Computed values

Task: estimate the rev-vdW-DF2 result for GeIn2Sb2Te7 (P3m1) (on the lattice of GeBi2Sb2Te7) (remark: doubtful: the gap is so narrow that the bands may be crossed or inverted).
Answer: calculated lowest direct band-gap energy E_dir 0.522 eV

Q: What does PBE give for Pr2LaMn5Ge (Imma)?
A: The unit-cell parameter a is 7.372 Å, the cell parameter along the b axis is 13.49 Å and the c is 7.750 Å.

Task: estimate the PBE result for Tb2Co3Ge5 (C2/c).
Answer: unit-cell parameter a 11.09 Å, cell parameter along the b axis 11.81 Å, c 5.757 Å and lattice angle β of the conventional cell 119.4 degrees

Q: What does r2SCAN+rVV10 give for a sheet of WSeTe (-1.2% biaxial strain in its plane)?
A: The ionisation energy is 5.0 eV.